Q: What does DFT-PBEsol give for L12 Fe3Ga (Pm-3m) (-2% biaxial strain in the (001) plane)?
A: The total magnetic moment per atom is 1.70 μB/atom.